When a sheet of MoSe2 is calculated with HSE06@PBE, the calculated minimum direct band gap is 2.126 eV.

We ran DFT (LDA) on a freestanding sheet of WS$_2$ (two layers, parallel, S over a hollow) (remark: doubtful) and found that its VBM depth below vacuum is 5.43 eV.

We ran DFT (LDA) on a freestanding sheet of Ta$_2$SiS$_2$ (two layers, parallel, S over S) and found that its calculated energy band gap is 0.00 eV.

When RuIr (space group P4/nmm) (2 + 2 superlattice) is calculated with DFT-PBE, the calculated energy band gap is 0.00 eV.

We ran DFT-PBEsol on InBN$_2$ (space group P3m1) and found that its mass density is 6.142 g/cm3, its average distance from each atom to its closest neighbor is 1.702 Å, its a is 3.040 Å, its unit-cell edge length c is 5.189 Å and its mean nearest-neighbour (NN) distance of indium for a coordination number of 4 is 2.077 Å.

When TiVSiGe (space group Pmmm) (2 + 2 superlattice) is calculated with DFT-PBEsol, the electronic density of states near the Fermi level (within about 0.4 eV) is 0.649 states/eV per atom.

When face-centered cubic Ag is calculated with PBEsol+SOC, the electronic density of states near the Fermi level (within about 0.4 eV) is 0.276 states/eV per atom.

We ran DFT-PBEsol on ZnCdC2O6 (space group R32) (2 + 2 superlattice) and found that its electron effective mass is 0.71 m_e.

When a freestanding sheet of NiBr$_2$ (two layers, parallel, Br over Ni) is calculated with SevenNet-l3i5+D3(BJ) (machine-learned potential), the adhesion energy between the two layers is 0.242 J/m^2.

We ran DFT (LDA) on a freestanding sheet of Al$_2$SeS (two layers, parallel, Se over S) and found that its calculated minimum direct band gap is 2.422 eV.

We ran GW (G0W0 from PBE) on Na$_2$TaNbO$_6$ (space group Pmm2) (1 + 1 superlattice) and found that its calculated energy band gap is 3.56 eV.

We ran r²SCAN+D3(BJ) on cubic perovskite BaGeO$_3$ (space group Pm-3m) (remark: doubtful) and found that its electronic density of states near the Fermi level (within about 0.4 eV) is 0.025 states/eV per atom.

When a freestanding sheet of PtNiSe$_2$ is calculated with DFT (LDA) (remark: doubtful), the WF is 5.30 eV.

We ran DFT-PBE on SrNaHg$_2$ (space group Fm-3m) and found that its ΔH$_f$ is -0.38 eV atom⁻¹.

When a freestanding sheet of Bi$_2$SSe$_2$ (two layers, parallel, Se over Bi) is calculated with LDA (VWN), the calculated minimum direct band gap is 0.582 eV.

We ran PBE+D3(BJ) on Zn$_2$SeTe (space group P3m1) and found that its ΔH$_f$ is -0.49 eV atom⁻¹.